First-principles data

DFT-PBEsol run on boundary diffusion of Re in fcc Ir along the Σ11 (113)[1-10] symmetric tilt boundary (remark: the same calculation in r2SCAN missed its lab check; not relaxed in its magnetic state) finished: segregation energy referenced to the solute's lowest-energy site in bulk Ir (negative values favor segregation) = -0.05 eV